Computed values

| compound | case | method | remark | result |
|---|---|---|---|---|
| a-InGaZnO (In:Ga:Zn = 1:3:2) | O atom (of a hydroxyl; neighbours Zn at 2.04 Å (which has 4 O), In at 2.19 Å (6 O), In at 2.33 Å (5 O); H at 0.986 Å; 0.99 Å from the defect) at interstitial H (charge -1; as a hydroxyl; nearest metals Zn at 2.5 Å, In at 2.7 Å, Ga at 2.8 Å, In at 2.8 Å and In at 3.0 Å) | HSE06 on r²SCAN geometries | such values missed their lab check; a learned potential made the glass; metals trap two of the electrons, and in HSE06 such forms are almost never as stable as charge +1; includes a lasting rearrangement of the glass | ¹⁷O QCC (C_Q) -5.52 MHz; asymmetry parameter of the nuclear quadrupole interaction 0.16 |
| a-InGaZnO4 at a low density of 4.75 g/cm³ | O atom (bonded to 1 In and 2 Zn; 3.89 Å from the defect) at interstitial H (charge -1; as H on metal; nearest metals Ga at 1.6 Å, Zn at 2.4 Å, Ga at 3.3 Å, Zn at 3.4 Å and Zn at 3.5 Å) | LAK on r²SCAN geometries | such values missed their lab check; a learned potential made the glass; usually not the lowest form at this charge | ¹⁷O QCC (C_Q) 4.02 MHz |
| a-InGaZnO (In:Ga:Zn = 2:2:1) | O atom (bonded to 2 In and 2 Ga; to 2 In and 1 Ga without the defect; 2.44 Å from the defect) at interstitial H (charge -1; as H on metal; nearest metals Ga at 1.8 Å, In at 2.0 Å, In at 2.7 Å, In at 3.0 Å and Ga at 3.0 Å) | r2SCAN meta-GGA | such values missed their lab check; a learned potential made the glass; usually not the lowest form at this charge | ¹⁷O QCC (C_Q) 2.76 MHz; asymmetry parameter of the nuclear quadrupole interaction 0.85 |
| a-InGaZnO (In:Ga:Zn = 5:1:3) | O atom (bonded to 3 In and 1 Zn; 3.56 Å from the defect) at an O vacancy (charge 0; the missing O was bonded to 2 In and 1 Zn; nearest metals In at 1.4 Å, In at 2.1 Å, Zn at 2.2 Å, In at 3.2 Å and Zn at 3.3 Å) | HSE06 on r²SCAN geometries | such values missed their lab check; a learned potential made the glass | ¹⁷O QCC (C_Q) -1.36 MHz |
| amorphous In-Ga-Zn oxide (In:Ga:Zn = 1:3:6) | O atom (bonded to 1 In, 1 Ga and 1 Zn; 2.66 Å from the defect) at interstitial H (charge +1; as a hydroxyl; nearest metals Ga at 2.4 Å, In at 2.6 Å, In at 2.6 Å, Zn at 2.7 Å and Zn at 2.9 Å) | LAK on r²SCAN geometries | such values missed their lab check; a learned potential made the glass | ¹⁷O QCC (C_Q) 4.70 MHz |
| a-InGaZnO (In:Ga:Zn = 1:1:2) | O atom (bonded to 2 Ga and 1 Zn; 3.08 Å from the defect) at interstitial H (charge +1; as a hydroxyl; nearest metals Zn at 2.2 Å, Zn at 2.5 Å, In at 2.6 Å, In at 2.8 Å and In at 2.8 Å) | LAK on r²SCAN geometries | such values missed their lab check; a learned potential made the glass | ¹⁷O QCC (C_Q) 5.10 MHz |
| amorphous In-Ga-Zn oxide (In:Ga:Zn = 4:2:3) | O atom (bonded to 2 In and 2 Ga; 3.00 Å from the defect) at an O vacancy (charge 0; the missing O was bonded to 3 In and 1 Zn; nearest metals In at 1.9 Å, In at 2.2 Å, Zn at 2.3 Å, In at 2.3 Å and Zn at 3.2 Å) | HSE06 on r²SCAN geometries | such values missed their lab check; a learned potential made the glass; it may ionize in a larger cell | ¹⁷O QCC (C_Q) 3.04 MHz |
| amorphous ternary oxide containing indium and zinc in a mole ratio of 1 to 3 | O atom (bonded to 1 In and 3 Zn; 2.64 Å from the defect) at interstitial H (charge -1; as a hydroxyl; nearest metals Zn at 2.2 Å, Zn at 2.3 Å, In at 2.5 Å, In at 2.6 Å and In at 2.6 Å) | LAK on r²SCAN geometries | such values missed their lab check; a learned potential made the glass; it may ionize in a larger cell; metals trap two of the electrons, and in HSE06 such forms are almost never as stable as charge +1; includes a lasting rearrangement of the glass | ¹⁷O QCC (C_Q) -1.25 MHz |
| a-InGaZnO (In:Ga:Zn = 3:1:2) | O atom (bonded to 3 In and 1 Zn; to 3 In without the defect; 2.83 Å from the defect) at interstitial H (charge -1; as H on metal; nearest metals Zn at 1.8 Å, In at 1.8 Å, Ga at 2.3 Å, Zn at 2.6 Å and In at 3.5 Å) | HSE06 on r²SCAN geometries | such values missed their lab check; a learned potential made the glass; usually not the lowest form at this charge; the sign means little, as η is near 1 | ¹⁷O QCC (C_Q) -3.72 MHz |
| amorphous ternary oxide containing indium and gallium in a mole ratio of 3 to 1 | O atom (bonded to 4 In; 2.66 Å from the defect) at an O vacancy holding one H (charge +1; as H on metal; the missing O was bonded to 3 In; nearest metals In at 2.0 Å, In at 2.1 Å, In at 2.2 Å, In at 3.7 Å and In at 3.7 Å) | r2SCAN meta-GGA | such values missed their lab check; a learned potential made the glass | ¹⁷O QCC (C_Q) -2.46 MHz; asymmetry parameter of the nuclear quadrupole interaction 0.88 |
| a-InGaZnO (In:Ga:Zn = 4:1:1) | O atom (bonded to 3 In; to 3 In and 1 Zn without the defect; 2.79 Å from the defect) at interstitial H (charge -1; as H on metal; nearest metals Zn at 1.6 Å, In at 1.8 Å, In at 3.0 Å, Ga at 3.2 Å and In at 3.2 Å) | LAK on r²SCAN geometries | such values missed their lab check; a learned potential made the glass; usually not the lowest form at this charge | ¹⁷O QCC (C_Q) 4.32 MHz |
| a-InGaZnO (In:Ga:Zn = 2:1:1) | O atom (bonded to 3 In and 1 Zn at 2.10 to 2.27 Å), non-defective cell, melt-quench realization 2 | r²SCAN with semicore states | such values missed their lab check; a learned potential made the glass | ¹⁷O QCC (C_Q) -1.81 MHz |
| amorphous ternary oxide containing indium and zinc in a mole ratio of 1 to 5 | O atom (bonded to 1 In and 3 Zn at 1.91 to 2.16 Å), non-defective cell, melt-quench realization 1 | r2SCAN meta-GGA | such values missed their lab check; a learned potential made the glass | ¹⁷O QCC (C_Q) 2.49 MHz; asymmetry parameter of the nuclear quadrupole interaction 0.80 |
| amorphous ternary oxide containing indium and zinc in a mole ratio of 5 to 1 | O atom (neighbours In at 2.12 Å (which has 5 O), In at 2.23 Å (6 O), In at 2.40 Å (6 O), In at 2.43 Å (6 O); 1.73 Å from the defect) at an O vacancy holding one H (charge +1; as H on metal; the missing O was bonded to 4 In; nearest metals In at 2.2 Å, In at 2.3 Å, In at 2.5 Å, In at 2.7 Å and Zn at 2.9 Å) | LAK on r²SCAN geometries | such values missed their lab check; a learned potential made the glass; the sign means little, as η is near 1 | ¹⁷O QCC (C_Q) 1.34 MHz; asymmetry parameter of the nuclear quadrupole interaction 0.63 |
| amorphous In-Ga-Zn oxide (In:Ga:Zn = 5:1:6) | O atom (bonded to 2 In and 2 Zn at 1.95 to 2.27 Å), defect-free, quenched sample 1 | LAK on r²SCAN geometries | such values missed their lab check; a learned potential made the glass | ¹⁷O QCC (C_Q) 1.20 MHz |
| amorphous ternary oxide containing indium and gallium in a mole ratio of 1 to 1 | O atom (bonded to 2 In and 1 Ga at 1.86 to 2.11 Å), non-defective cell, melt-quench realization 3 | r²SCAN with semicore states | such values missed their lab check; a learned potential made the glass | ¹⁷O QCC (C_Q) 5.60 MHz |